According to PET-OMat-S (machine-learned potential), Ga incorporated on the Zn sublattice (11-fold site) in Zn4AuIr2 (Cmmm, no. 65) (1/16 substitution) has a substitution energy of -0.39 eV.
At the HSE06 level, Sb incorporated on the Sn sublattice in BiSn2Cu3 (P6_3/mmc, no. 194) (1/12 substitution) shows a substitution energy of -0.06 eV.
According to vdW-DF2, Au substituting for Nb (site 2 of 2) in monoclinic NbTe2 (C2/m) (1 in 9) (remark: doubtful: it includes the strain energy of another functional's geometry) has a substitution energy of 1.44 eV.
At the HSE06 level, Ge incorporated on the Si sublattice in Ta5B2Si (Fmmm, no. 69) (1/4 substitution) shows a substitution energy of 0.61 eV.